First-principles data

According to r2SCAN, monoclinic W3Ta2Si4 (P2_1/c) has a density of 12.81 g/cm³, a cohesive energy of 6.70 eV/atom and a states at Fermi level of 0.623 per eV per atom. According to r2SCAN+rVV10, Hg4CdO5 (C2) has a density of 10.70 g/cm³ and an energy above competing phases of 10 meV/atom. According to r2SCAN, trigonal La4C (P3m1) has a density of 5.94 g/cm³, a cohesive energy of 4.77 eV/atom and a states at Fermi level of 1.05 per eV per atom. According to r2SCAN+rVV10, monoclinic ThGeF8 (Cm) has a density of 5.10 g/cm³ and an energy above competing phases of 19 meV/atom. At the r2SCAN level, hexagonal Cd2Au3K (P6/mmm) shows a density of 10.29 g/cm³, a cohesive energy of 2.47 eV/atom and a states at Fermi level of 0.39 per eV per atom. At the r2SCAN level, Ti2Ta2GaC3 (P63/mmc) shows a density of 9.44 g/cm³, an energy above competing phases of 19 meV/atom and a states at Fermi level of 0.50 per eV per atom. According to r2SCAN+D3, monoclinic ZrI2 (C2/m) has a density of 5.73 g/cm³ and an energy above competing phases of 20 meV/atom. According to PBE, trigonal Au2RbCs (P-3m1) has a density of 5.29 g/cm³, an energy above competing phases of 34 meV/atom and a cohesive energy of 2.16 eV/atom. According to r2SCAN, cubic PbMn3N (Pm-3m) has a density of 8.76 g/cm³, an energy above competing phases of 86 meV/atom, a cohesive energy of 3.68 eV/atom and a states at Fermi level of 0.44 per eV per atom. At the r2SCAN+rVV10 level, hexagonal AuRb3S (P6_3/mmc) shows a density of 4.54 g/cm³, an energy above competing phases of 70 meV/atom and a cohesive energy of 2.65 eV/atom. At the r2SCAN+rVV10 level, orthorhombic SnCd2Se4 (Imma) shows a density of 5.92 g/cm³, an energy above competing phases of 51 meV/atom and a cohesive energy of 2.97 eV/atom. At the r2SCAN+U level, BiFeO3 (R-3) shows a density of 6.66 g/cm³ and an energy above competing phases of 72 meV/atom. In the lab, BiFeO3 (perovskite, R3c) shows a density of 8.331 g/cm³ (from unit-cell volume). At the HSE06 level, trigonal Fe2Sr3TeO9 (P-3c1) shows a density of 5.80 g/cm³. At the r2SCAN level, cubic Cr2MnSe4 (Fd-3m) shows a density of 5.21 g/cm³ and a cohesive energy of 3.80 eV/atom. At the r2SCAN+rVV10 level, hexagonal AuKTe (P6_3/mmc) shows a density of 6.64 g/cm³, an energy above competing phases of -46 meV/atom, a cohesive energy of 3.14 eV/atom and a states at Fermi level of 0.02 per eV per atom. According to r2SCAN+rVV10, Ba2AuSbO3 (I4mm) has a density of 6.76 g/cm³, an energy above competing phases of 256 meV/atom and a cohesive energy of 4.67 eV/atom. At the r2SCAN level, trigonal ZrU5C3 (P3m1) shows a density of 15.67 g/cm³, a cohesive energy of 6.50 eV/atom and a states at Fermi level of 1.24 per eV per atom. At the PBE level, hexagonal W3Ti2SiC4 (P-6m2) shows a density of 10.59 g/cm³, an energy above competing phases of 41 meV/atom, a cohesive energy of 7.58 eV/atom and a states at Fermi level of 0.37 per eV per atom. At the r2SCAN+rVV10 level, orthorhombic ScBiSe3 (Pnma) shows a density of 6.15 g/cm³, an energy above competing phases of 17 meV/atom and a cohesive energy of 4.16 eV/atom. According to r2SCAN, Tl2GaTe3O12 (R-3m) has a density of 6.80 g/cm³, a cohesive energy of 3.75 eV/atom and a states at Fermi level of 0.396 per eV per atom. At the r2SCAN+rVV10 level, CrO3 (Ama2) shows a density of 3.02 g/cm³, an energy above competing phases of 43 meV/atom and a cohesive energy of 4.73 eV/atom. Measurements on CrO3 (Ama2) find a density of 2.82 g/cm³ (orthorhombic, X-ray) and a cohesive energy of 1733.6 kJ/mol (298 K). According to r2SCAN, trigonal Cu2Ba4S3 (P-3m1) has a density of 4.69 g/cm³, an energy above competing phases of 51 meV/atom, a cohesive energy of 4.33 eV/atom and a states at Fermi level of 0.19 per eV per atom. According to r2SCAN+U, hexagonal CoBO3 (P6_322) (spin-paired calculation) has a density of 4.90 g/cm³. According to r2SCAN+rVV10, orthorhombic ZrPCl (Pmmn) has a density of 3.67 g/cm³, an energy above competing phases of 170 meV/atom and a cohesive energy of 5.15 eV/atom.